Formula, Case, Method, Remark, "Vacancy-mediated migration barrier of substitutional Hf on Rh sites along [1̄01], as an Hf–vacancy pair [eV]", "Vacancy-mediated migration barrier of substitutional Hf on Rh sites along [12̄1], as an Hf–vacancy pair [eV]", Hf interstitial(cy) migration barrier along [1̄01] [eV], Hf interstitial(cy) migration barrier along [12̄1] [eV]
Hf diffusion along the coincidence-site-lattice interface between Rh(111) and O-terminated α-quartz SiO₂(0001), "matched at 13:4 surface cells, rotated by 13.9°, SiO2 strained by -1.5% and -1.5%", r2SCAN, "this method missed its lab check; an idealized interface; metastable, as the host can rebuild around the defect", 2.20, 2.20, 2.17, 2.17